Calculations on a Zn atom (bonded to 4 O; 3.34 Å from the defect) at an O vacancy holding one H (charge +1; as H on metal; the missing O was bonded to 1 In, 2 Ga and 1 Zn; nearest metals Ga at 2.0 Å, Ga at 2.0 Å, Zn at 2.1 Å, In at 2.4 Å and Zn at 3.7 Å) in amorphous InGaZnO4 of low density (5.24 g/cm³) with r2SCAN meta-GGA (remark: not checked against measurements; a learned potential made the glass; the structure isn't a minimum in HSE06; without the cell's charged background, about 0.2 eV higher per unit of positive charge; with the core hole its sign may differ) yield an initial-state Zn 1s core-level shift (CLS) from the mean Zn binding energy in the defect-free film of 0.09 eV and a defect-induced initial-state shift in the Zn 1s binding energy of the same atom of 0.16 eV.